Simulation summary

Ti8C5 (R-3m), Ir substituting for Ti (3-fold site), 1 in 16 by DFT (r2SCAN) -> lattice parameter along the a axis 6.093 angstrom, lattice parameter c 14.75 angstrom, mean distance between the dopant and its 3 nearest neighbours 2.136 angstrom, atomic volume change ΔΩ/Ω0 -1.617 %
K₂PdF₆ (potassium hexafluoropalladate(IV)) (P3̄m1), copper replacing palladium, 1 out of 6 by DFT (r2SCAN) -> lattice parameter along the a axis 5.687 angstrom, lattice parameter c 4.619 angstrom, mean distance between the dopant and its 6 nearest neighbours 1.836 angstrom, atomic volume change ΔΩ/Ω0 -0.717 %
CdZnTe₂ (P1), manganese replacing zinc (site 3 of 4), 1 out of 8 by DFT (r2SCAN) -> lattice parameter along the a axis 4.468 angstrom, b-axis lattice constant 8.645 angstrom, lattice parameter c 13.94 angstrom, mean distance between the dopant and its 4 nearest neighbours 2.735 angstrom, atomic volume change ΔΩ/Ω0 0.687 %
CsAuZnTe₂ (Cmme), mercury replacing gold, 12.5% Hg doping by DFT (r2SCAN) -> lattice parameter along the a axis 6.652 angstrom, b-axis lattice constant 14.67 angstrom, lattice parameter c 7.273 angstrom, mean distance between the dopant and its 2 nearest neighbours 2.958 angstrom, atomic volume change ΔΩ/Ω0 1.018 %
B-Ta2O5 (C2/c), Ce substituting for Ta, 1 in 12 by DFT (PBEsol) -> lattice parameter along the a axis 12.98 angstrom, b-axis lattice constant 4.879 angstrom, lattice parameter c 5.595 angstrom, mean distance between the dopant and its 6 nearest neighbours 2.222 angstrom, atomic volume change ΔΩ/Ω0 2.542 %
Al2TaNbO8 (Cm) by DFT (r2SCAN) -> lattice parameter along the a axis 12.14 angstrom, b-axis lattice constant 3.773 angstrom, lattice parameter c 6.471 angstrom, density 5.364 g/cm^3, mean nearest-neighbor separation 1.861 angstrom, cell angle beta (conventional cell) 107.7 degrees
PtS (P42/m), Mg substituting for Pt (site 3 of 3), 1 in 16 by DFT (r2SCAN) -> lattice parameter along the a axis 6.462 angstrom, lattice parameter c 6.668 angstrom, mean distance between the dopant and its 4 nearest neighbours 2.498 angstrom, atomic volume change ΔΩ/Ω0 1.167 %
ReOF₂, bismuth replacing rhenium in a sheet, 1 out of 8 by DFT (r2SCAN) -> lattice parameter along the a axis 3.727 angstrom, b-axis lattice constant 5.433 angstrom, thickness d from the bottommost to the topmost atom 5.815 angstrom, mean distance between the dopant and its 4 nearest neighbours 2.178 angstrom, per-atom area change ΔA/A0 -0.387 %